First-principles data

r2SCAN+rVV10//rev-vdW-DF2 predicts that CH3CHI adsorbed on Ir(111) with an F precoverage of 11.6 nm⁻² (slab area 1.03 × 10⁻¹⁴ cm² per cell) (remark: the same calculation in rev-vdW-DF2 missed its lab check on clean surfaces) has a formation energy relative to CH4(g), HI(g) and H2(g) of -1.06 eV.